r2SCAN+rVV10 run on Bi2Mg3O7 [P-1], non-spin-polarized finished: volume = 12.1 Å³ per atom
the RPA on the bulk modulus (on r2SCAN's orbitals) run on HfZn3 [Imma] finished: bulk modulus by the RPA = 112 GPa